Simulation summary

According to PBEsol+D3(BJ), neutral V_N (site 1 of 3) in Ga2Al4N3P3 [No. 156] (48 atoms/cell) has a calculated HOMO-LUMO energy gap ΔEHL of 0.000 eV. According to hybrid DFT (HSE06), ZrSnS2Te2 [No. 8] has a calculated HOMO-LUMO energy gap ΔEHL of 0.062 eV. At the revM11 level, S_O (site 5 of 6) in MgZnSnO4 [No. 8] (site fraction 1/16) shows a calculated HOMO-LUMO energy gap ΔEHL of 6.949 eV. According to r²SCAN+D4, Si substituting for Ga (site 1 of 2) in InGaAs2 [R3] (12.5% Si) has a calculated HOMO-LUMO energy gap ΔEHL of 0.000 eV. At the hybrid DFT (HSE06) level, Ge_N (site 5 of 7) in In6AlN7 [No. 160] (14.3% Ge substitution) shows a calculated HOMO-LUMO energy gap ΔEHL of 0.000 eV. At the DFT (PBEsol) level, Zr_Ti in Ti3InN [No. 221] (8.33% Zr substitution) shows a calculated HOMO-LUMO energy gap ΔEHL of 0.000 eV. According to TM, S_Te in NaCl-type SnTe (12.5% S substitution) (remark: doubtful: the cells may differ in a second way, such as a distortion that only some of them made, so their differences needn't come from the stated change) has a calculated HOMO-LUMO energy gap ΔEHL of 0.093 eV. At the vdW-DF-C09 level, In_Hg in HgS [No. 136] (site fraction 1/16) shows a calculated HOMO-LUMO energy gap ΔEHL of 0.000 eV. At the DFT (PBEsol) level, In6AlSb7 [P1] shows a calculated HOMO-LUMO energy gap ΔEHL of 0.026 eV. At the optPBE-vdW level, neutral Se_Sn (next to 1 S and 5 Se) in Sn2Ge2SSe7 [No. 6] (24 atoms/cell) shows a calculated HOMO-LUMO energy gap ΔEHL of 0.122 eV. According to DD-RSH-CAM, O_H (site 1 of 3) in FrRb4H5 [No. 71] (site fraction 1/15) has a calculated HOMO-LUMO energy gap ΔEHL of 4.869 eV, a total spin magnetic moment of the cell of 1 μB and a maximum site-projected spin moment of 0.776 μB. At the r²SCAN+D3(BJ) level, neutral V_S in NaAuS [No. 194] (24 atoms/cell) shows a calculated HOMO-LUMO energy gap ΔEHL of 0.000 eV. At the MS-PBEl level, neutral V_In (next to 4 P) in In2Al3P2Sb3 [No. 8] (30 atoms/cell) (remark: doubtful: the moment doesn't fit the electron count, so bands are partly filled on this k-mesh) shows a calculated HOMO-LUMO energy gap ΔEHL of 0.000 eV. According to r²SCAN0, Cu2CdGeTe4 [I-42m] has a calculated HOMO-LUMO energy gap ΔEHL of 1.410 eV. At the r²SCAN+D4 level, B_Hg in cinnabar-type HgSe (8.33% B substitution) shows a calculated HOMO-LUMO energy gap ΔEHL of 0.000 eV. At the DFT (PBEsol) level, BaCaAg2As2 [P-3m1] shows a calculated HOMO-LUMO energy gap ΔEHL of 0.000 eV. According to DD-PBE0, Fe_B in zinc-blende BN (site fraction 1/27) has a calculated HOMO-LUMO energy gap ΔEHL of 3.326 eV, a total spin magnetic moment of the cell of 4.999 μB and a maximum site-projected spin moment of 3.874 μB. According to SCAN0, Hg_Tl in SrTl2O2 [No. 166] (site fraction 1/14) has a calculated HOMO-LUMO energy gap ΔEHL of 1.866 eV, a total spin magnetic moment of the cell of 1 μB and a maximum site-projected spin moment of 0.288 μB. According to hybrid DFT (HSE06), W_Ti in Ti6Al2O [No. 225] (site fraction 1/24) has a calculated HOMO-LUMO energy gap ΔEHL of 0.000 eV. At the SCAN0 level, Sr8Sn4PO15 [No. 35] shows a calculated HOMO-LUMO energy gap ΔEHL of 1.867 eV and a maximum site-projected spin moment of 0.382 μB. At the DD-r²SCANH level, neutral V_Al in Al2B5N7 [No. 8] (70 atoms/cell) shows a calculated HOMO-LUMO energy gap ΔEHL of 0.758 eV, a total spin magnetic moment of the cell of 3 μB and a maximum site-projected spin moment of 0.506 μB. At the HSE12s level, Fe_Mo in beta-MoSi2 [No. 180] (site fraction 1/9) shows a calculated HOMO-LUMO energy gap ΔEHL of 0.000 eV, a total spin magnetic moment of the cell of 2 μB and a maximum site-projected spin moment of 3.031 μB. According to HSE12, LaCrO4 [P21/c] has a calculated HOMO-LUMO energy gap ΔEHL of 3.005 eV and a maximum site-projected spin moment of 0.831 μB. According to hybrid DFT (HSE06), Pt_Sn in Sn2TiO4 [No. 135] (site fraction 1/8) has a calculated HOMO-LUMO energy gap ΔEHL of 1.293 eV.